DFT results

- MnN (manganese mononitride) (P-62m, no. 189): r2SCAN+SOC net spin moment 1.36 μB per atom